Simulation summary

| crystal | space group | case | method | remark | result |
|---|---|---|---|---|---|
| the reactant complex of the gas-phase oxidative addition Cu(hfac) + H2O → CuH(hfac)(OH) | - | singlet; hfac: hexafluoroacetylacetonate | PW6B95-D3(BJ)//ωB97X-D3(BJ) | not checked against measurements | ΔH(298 K) relative to separated reactants -76.4 kJ/mol |
| monoclinic HfO<sub>2</sub> | P2<sub>1</sub>/c | calcium substituting for hafnium adjacent to interstitial fluorine, spin magnetic moments of 0 and 1 μB in charge states -1 and -2, respectively | DD-r²SCAN | the same atoms are lower as another defect; a lower electronic state was found; it has rearranged away from the named sites; one charge is never the lowest (negative U); the host also self-traps holes; such values missed their lab check | vertical PL energy, valence band hole captured by the defect at q = -2 0.05 eV |
| 4H-SiC | P6<sub>3</sub>mc | molybdenum substituting for silicon, 4H polytype, charge -1, spin 3/2, on the quasi-cubic site of Si, about Cs symmetry, nucleus: Si with 4 C at 1.85 to 1.92 Å, 3.12 Å from the atom with the most spin | PBEsol on HSE06 geometries | the isotropic part lacks core polarization | ²⁹Si Fermi contact term -17.2 MHz; axial component b of the ²⁹Si hyperfine tensor (A∥ = a + 2b) -0.72 MHz |
| Ir(111), with a quarter layer of O in fcc hollows (2×2) | - | recoil ejection of IrO from the surface, IrO with its shared ligands kicked outward normal to the surface, its Ir bonded to 9 surface Ir atoms and its O atoms making 2 bonds to surface Ir, Ir 1.22 Å under the uppermost atom, 1.02 nm², 0 K, one run at 9.908 eV recoil | r²SCAN molecular dynamics | - | net spin moment inside the atomic spheres of the IrO at 17.04 fs 0.00 Bohr magnetons; net spin moment inside the atomic spheres of the IrO at 38.04 fs 0.00 Bohr magnetons; net spin moment inside the atomic spheres of the IrO at 59.04 fs 1.55 Bohr magnetons; net spin moment inside the atomic spheres of the IrO at 83.04 fs 1.69 Bohr magnetons; net spin moment inside the atomic spheres of the IrO at 115.93 fs 1.65 Bohr magnetons; net spin moment inside the atomic spheres of the IrO at 154.93 fs 2.34 Bohr magnetons |
| intermetallic Mo<sub>3</sub>Al | Pm-3n | nickel diffusion by exchange with a vacancy, Mo-site substitutional–vacancy pair, vacancy also on the Mo site | RPBE on r²SCAN geometries | the same calculation in r2SCAN missed its lab check; an upper bound | extrinsic diffusion activation energy (fixed vacancy concentration) 2.24 eV |
| Rh(100) with adsorbed CH<sub>2</sub>C(OH)CHCO | - | - | RPBE//rev-vdW-DF2 | the same calculation in rev-vdW-DF2 missed its lab check | adsorption energy, with more negative values meaning stronger binding -1.68 eV; formation energy relative to CH<sub>4</sub>(g), H<sub>2</sub>O(g) and H<sub>2</sub>(g) 5.82 eV |
| an extra Ni atom in amorphous SiBCN with 8% H | - | charge -1, mean over cells' lowest sites | r²SCAN | the glass is a bond-switching model; the guest binds to a flaw of the glass in some cells | Bader charge on the Ni atom 0.14 e; total spin moment of the cell 1 Bohr magnetons |
| reaction RhCl(CO)2* → RhCl(CO)* + CO* on Si-terminated MnP-type RhSi(011) (axes b < a < c) precovered with 7.6 Cl per nm² | - | supercell area of 1.58 nm² | r²SCAN+rVV10//rev-vdW-DF2 | the same calculation in rev-vdW-DF2 missed its lab check on clean surfaces' barriers; the layer rearranges into a higher form than its reference, and a lower one may exist | transition-state destabilisation relative to the clean surface, both energies referenced to the gas (positive = less stable) 1.60 eV |
| reaction TiBr<sub>4</sub>* → TiBr<sub>3</sub>* + Br* on Al-terminated Al<sub>3</sub>Ti(110) precovered with 5.7 C<sub>2</sub>H<sub>5</sub> per nm² | - | supercell area of 1.4 nm² | harmonic transition-state theory on optB88-vdW//rev-vdW-DF2 | the same calculation in rev-vdW-DF2 missed its lab check on clean surfaces' barriers; the barrier may be too high, as the path starts above the reactants' lowest state; the program warned about an electronic state; the layer rearranges into a higher form than its reference, and a lower one may exist; only an estimate, as no saddle converged; may be too fast, as any rise to the separated fragments isn't counted | log10 of the forward rate coefficient in s⁻¹ at 200 °C 0.1; log10 of the forward rate coefficient in s⁻¹ at 300 °C 2.3; log10 of the forward rate coefficient in s⁻¹ at 400 °C 3.8; log10 of the reactive sticking coefficient at 300 °C, neglecting site blocking by the layer -10.0 |
| amorphous gallium zinc oxide with an atomic Ga:Zn ratio of 1:2 | - | Ga atom (bonded to 4 O; 3.90 Å from the defect) at interstitial H (charge -1; as a hydroxyl; nearest metals Ga at 2.3 Å, Ga at 2.5 Å, Ga at 2.5 Å, Zn at 3.0 Å and Zn at 3.5 Å) | r²SCAN | such values missed their lab check; a learned potential made the glass; metals trap two of the electrons, and in HSE06 such forms are almost never as stable as charge +1 | C_Q (e²qQ/h) of ⁷¹Ga 11.3 MHz; EFG asymmetry parameter η 0.72 |
| HF-covered Si(111)-(2×2) adatom–rest-atom reconstruction (0.7 HF per nm², starting from the bare surface) | - | 1.53 nm² supercell | r²SCAN+rVV10 | a rebuilt layer, which a real surface needn't reach; this method missed its lab check on level shifts | energy of the highest occupied electronic state in the slab's upper half, with the vacuum level at zero -4.78 eV; LUMO level of the upper half of the slab relative to vacuum -4.49 eV |
| Mo_3 cluster on α-cristobalite SiO<sub>2</sub>(101) (2.4 OSiMe3/nm², 2.4 OH/nm²) | - | not reacted with the substrate | r²SCAN+rVV10 | this method missed its lab check; may include a change of the surface itself; an atom lies within the surface; the two forms lie at unlike depths, so it's no preference of shape; rests on an intact structure that is metastable against reacting with the surface | E(heaped or upright) − E(flat-lying) -0.38 eV |
| the aqueous cleavage of the Mo-O bond of MoO2(OH)-OMoO2OH (a cluster model of MoO3) by H2PO4⁻ | - | 3 further explicit waters, etchant at 1 mol/L, a path on which the metal first binds the new group | PBE0-D3(BJ)/SMD//B3LYP-D4 | this method missed its lab check; includes the metal's uptake of water; the metal may hold too few waters; forms with a further bridge, which can be much lower, were left out | Gibbs energy ΔG of the post-reactive complex relative to the reactants at infinite separation (25 °C) -28.1 kJ/mol |
| Nb ad-cluster of 5 atoms on Pt(111) | - | minimum-energy configuration found, non-reacted with the surface | GGA-PBEsol | the same calculation in r2SCAN+rVV10 missed its lab check | energy gain per atom on clustering of isolated adatoms (positive if clustering is favorable) -0.31 eV; energy to remove one atom from the cluster as an isolated adatom -0.29 eV; energy per atom relative to the bulk metal 0.38 eV; ΔE of fission into supported clusters of size 3 and 2 0.34 eV |
| La/V co-doped tetragonal Hf<sub>0.5</sub>Zr<sub>0.5</sub>O<sub>2</sub> (P42/nmc) with 9.38% La and 9.38% V on the cation sites | - | fully relaxed, single Hf<sub>13</sub>Zr<sub>13</sub>La<sub>3</sub>V<sub>3</sub>O<sub>64</sub> SQS | r²SCAN+rVV10 | the tetragonal cell is distorted, and is tetragonal only on average | ECN of V 4.0; mean bond length around V 1.751 Å; ECN of O 2.8; mean bond length around O 2.073 Å |
| monoclinic HfO<sub>2</sub>(001) film on an amorphous SiO<sub>2</sub> substrate | - | Hf atom (bonded to 8 O at 2.05 to 2.60 Å; 3.3 Å from the defect's centre; 1.4 Å into the monoclinic HfO2 from the interface) at an O vacancy with added N (charge +2; spin moment 1 μB; 0.3 Å into the amorphous SiO2 from the interface) in a stack | r²SCAN ΔSCF on HSE06 geometries | atoms' shifts narrowly missed their lab check; one small model of the interface; the mean of any spin-split line; includes a wider rearrangement of the stack; atoms move off their sites; the frozen core made Hf's shifts 21% too large in test molecules | defect-induced shift in the Hf 4f binding energy of the same atom 0.76 eV |
| adsorbed Mn cluster of size n = 4 on an isolated MoS<sub>2</sub> monolayer with a 1/16 fraction of S vacancies in its top S plane | - | minimum-energy configuration found, non-reacted with the surface | GGA-PBEsol | the same calculation in r2SCAN+rVV10 missed its lab check; each separated part has a vacancy of its own; rests on an intact structure that is metastable against reacting with the surface | energy to remove one atom from the cluster as an isolated adatom -0.41 eV |
| gas-phase dissociation Ti(OMe)4 → Ti(OMe)3 + OCH3 | - | - | CCSD(T)//ωB97X-D3(BJ) | not checked against measurements | BDE at 0 K 4.16 eV |
| gas-phase ligand exchange Ti(CH3)2CpCl + Al(CH3)3 → Ti(CH3)3Cp + Al(CH3)2Cl | - | - | PBE0-D3(BJ)//ωB97X-D3(BJ) | not checked against measurements | 298 K reaction enthalpy 33.7 kJ/mol |
| β-Ga2O3 | C2/m | Fe on Ga's site next to S on O's site, charge +2, spin 5/2, on the O site with 3 Ga at a mean 1.91 Å and the Ga site with 6 O at a mean 2.00 Å, about C1 symmetry, nucleus: Ga with 4 O at 1.84 to 1.86 Å, 3.37 Å from the atom with the most spin | DD-PBE0 on HSE06 geometries | the sign means little, as η is near 1 | ⁶⁹Ga nuclear quadrupole coupling eQV_zz/h -14.0 MHz |
| encounter complex in the gas-phase protolytic reaction of RhH<sub>2</sub>Cl with H<sub>2</sub> yielding RhH<sub>3</sub> and HCl | - | 2S+1 = 1 | ωB97X-D3(BJ) | - | Rh-Cl internuclear distance for the bond broken in going from reactants to products 2.22 Å; Rh–Cl Mayer BO (bond cleaved in the reaction) 0.92; interatomic distance for the H–H bond that undergoes cleavage 0.88 Å; Mayer index for the H–H bond that undergoes scission 0.55; separation of the rhodium and hydrogen atoms between which the reaction forms a bond 1.67 Å; Rh-H Mayer bond order (bond formed by the reaction) 0.42 |
| amorphous indium gallium oxide with an atomic In:Ga ratio of 1:2 | - | O atom (bonded to 1 In and 2 Ga; 3.83 Å from the defect) at an O vacancy (charge 0; the missing O was bonded to 3 Ga; nearest metals Ga at 1.4 Å, Ga at 1.6 Å, Ga at 2.3 Å, In at 3.2 Å and In at 3.7 Å) | r²SCAN | not checked against measurements; a learned potential made the glass; includes a lasting rearrangement of the glass; with the core hole its sign may differ | initial-state chemical shift of the O 1s binding energy from its mean in the defect-free film -0.09 eV; ΔE<sub>B</sub>(O 1s, initial state) with respect to the same site in the defect-free cell -0.04 eV |
| Ta2N | P-31m | C trapped at a vacancy of N, the lowest of the inequivalent N sites, C next to 6 Ta | r²SCAN | - | Bader charge on C -1.98 e; volume of the C atom's Bader basin 10.6 Å3 |
| clean amorphous Al<sub>2</sub>O<sub>3</sub> surface | - | one impact of a neutral 25 eV Ar atom, impact along the surface normal, aimed at 0.1 Å from the centre of the broadest gap between the top-lying atoms, b = 0.60 Å relative to O 1.6 Å below the top and b = 1.78 Å relative to Al 1.7 Å below the top, slab at 0 K, at the peak of the force on the projectile | RPBE on r²SCAN geometries | not checked against measurements; one trajectory, not a mean; a learned potential made the glass | potential energy referenced to the undisturbed surface and a distant projectile 8.97 eV |